formula	symmetry	method	remark	E_mix (ref. AgAlO₂ and AgGaO₂, both R3̄m) [meV atom⁻¹]
Ag₃AlGa₂O₆	C2/m	AM05	doubtful: it includes the strain energy of another functional's geometry	4.114